Calculated properties

Formula & Case & Theory & Remark & Monolayer thickness (from the uncoated surface's top atom to the molecules', not counting H) [Å] \\
\hline
adsorbate-free Ti(0001) surface & ordered monolayer of the phosphonic acid C8H19O3P (R-PO(OH)2 → RPO3H* + ½ H2, R = octyl), 3.37 molecules per nm², 1 per cell & rev-vdW-DF2 & this kind of calculation missed its lab check; r2SCAN+rVV10's magnetism here may be an artefact; a packing that reacted further is lower, so the layer may not last; without spin, though the layer may be magnetic & 9.4 \\